Measurements on MnSeO4 (Cmcm) find an ordered moment of 4.76 μB (α, NiSO4 type, for Mn, 5 K, neutron diffraction). Within BLYP+U, manganese(II) selenate (MnSeO$_4$) in Cmcm is found to have a maximum atom-resolved spin moment of 4.637 μ_B. Within DFT-HSE06, a P atom occupying an O lattice site (2-fold site) in rubidium sodium tungsten oxide Rb$_3$NaW$_2$O$_8$ in P$\bar{3}$m1 (site fraction 1/16) is found to have a calculated maximum gap around the Fermi energy of 2.214 eV, a calculated HOMO-LUMO gap of 1.386 eV, a total magnetization of the cell of 1 μ_B and a maximum atom-resolved spin moment of 0.439 μ_B. A Ta atom occupying a vanadium lattice site (next to 3 N) in C$_3$Ga$_2$N$_3$V$_8$ in P$\bar{3}$m1 (with 12.5% tantalum) was studied in DFT-r2SCAN, where its density of electronic states g(E) within roughly 0.4 eV on either side of the Fermi level equals 0.526 states/eV per atom. the magnesium cadmium zinc oxide Mg$_2$CdZnO$_4$ in I$\bar{4}$2m was studied in DFT-r2SCAN, where its cell parameter a equals 4.708 angstrom and its unit-cell edge length c equals 9.238 angstrom. Si substituting for Ge in MnFeGe in Pnma (25% Si) was studied in DFT-PBEsol, where its density of electronic states g(E) within roughly 0.4 eV on either side of the Fermi level equals 0.602 states/eV per atom, its spin polarisation near the Fermi level equals -42.15 %, its total magnetization of the cell equals 19.23 μ_B and its maximum atom-resolved spin moment equals 2.925 μ_B. Within DFT-r2SCAN, the intermetallic SrCaAuZn (010) surface in Amm2 (4.3 Å thick film) is found to have an electron work function of 2.6 eV. Neutral antisite Bi on the S sublattice in a sheet of Bi$_2$S$_2$Se (supercell of 35 atoms) was studied in DFT-HSE06, where its calculated maximum gap around the Fermi energy equals 0.917 eV, its calculated HOMO-LUMO gap equals 0.231 eV, its total magnetization of the cell equals 1 μ_B and its maximum atom-resolved spin moment equals 0.303 μ_B. A neutral Mg vacancy defect in intermetallic SrMgAl$_3$ in I$\bar{4}$m2 (supercell of 45 atoms) was studied in DFT-PBEsol, where its density of electronic states g(E) within roughly 0.4 eV on either side of the Fermi level equals 0.343 states/eV per atom.